Simulation summary

Sn-doped AlAs (F-43m, 6.25% of Al sites substituted, 1.4×10²¹ cm⁻³), periodic array of neutral dopants, at the undoped r2SCAN lattice, site symmetry -43m; r2SCAN (remark: not checked against measurements); mean radius R1 of the first coordination shell of Sn 2.636 angstrom; displacement Δr of Sn relative to the host lattice site 0.00 angstrom; mean NN distance dNN of the replaced atom (undoped host) 2.459 angstrom